At the r2SCAN on HSE06 geometries level, a Ga atom occupying a Zr lattice site adjacent to a vacant O site in monoclinic ZrO$_2$ (P2$_1$/c) (charge +2, spin 1/2, on the O site with 3 Zr at a mean 2.09 Å, about C1 symmetry, nucleus: Zr with 6 O at 2.02 to 2.20 Å, 2.18 Å from the atom with the most spin) shows a quadrupole coupling eQVzz/h of ⁹¹Zr of -76.0 MHz and a net spin on the atom (in its Voronoi cell) of -0.017 electrons.
At the PBEsol on HSE06 geometries level, an Y atom occupying a Zr lattice site adjacent to a vacant O site in ZrHfO$_4$ (Pc) (polar orthorhombic phase, Hf and Zr in alternate (001) planes, charge 0, spin 1/2, on the O site with 1 Hf and 2 Zr at a mean 2.11 Å, about C1 symmetry, nucleus: Zr with 6 O at 2.01 to 2.25 Å, 3.59 Å from the atom with the most spin) shows a quadrupole coupling eQVzz/h of ⁹¹Zr of -35.3 MHz and a net spin on the atom (in its Voronoi cell) of 0.177 electrons.